Calculated properties

crystal & symmetry & functional & average volume per atom [Å3/atom] \\
\hline
Al2Ir & Pmmm & DFT-LDA & 13.8 \\